Crystal; Symmetry; Theory; Formation energy [eV per atom]
Rb₂AgErCl₆; Fm3̄m, no. 225; r²SCAN+rVV10; -2.17